At the vdW-DF-cx level, Au2Ag3 (space group C2/m, no. 12) (remark: doubtful: it includes the strain energy of another functional's geometry) shows a ΔE_f of -0.05 eV atom⁻¹.
At the MACE-MPA-0 (machine-learned potential) level, CuSbSe (space group Pnma, no. 62) shows a K_0 of 48 GPa.
At the optB88-vdW level, BaWN3 (010) (space group C2/m, no. 12) (7.7 Å film) shows an electron affinity of 2.14 eV.
At the HISS level, the (110) surface of Hg2SSe (space group I-42d) (8.5 Å film) shows a calculated E_g (direct) of 1.680 eV.
According to DFT (r2SCAN), Bi substituting for Sn in CrRh2Sn (space group I4/mmm) (1 in 8) has a near-Fermi-level density of states (DOS, window half-width ≈ 0.4 eV) of 0.506 states/eV per atom, a spin polarisation in the vicinity of the Fermi level of 0.48 %, a M_tot per cell of 0.472 μB and a maximum atom-resolved spin moment of 3.314 μB.
At the DFT (r2SCAN) level, a neutral Fe vacancy in Ti4FeZn (space group P4/mmm) (24-atom cell) shows a near-Fermi-level density of states (DOS, window half-width ≈ 0.4 eV) of 0.791 states/eV per atom.
At the DFT-PBEsol level, Ta3S4 (0001) (space group P63/m, no. 176) (5.0 Å film) shows a near-Fermi-level density of states (DOS, window half-width ≈ 0.2 eV) of 0.402 states/eV per atom.
According to DFT-PBEsol, Cr2Pt6B (111) (space group Fm-3m, no. 225) (13.8 Å film) has a workfunction of 5.55 eV.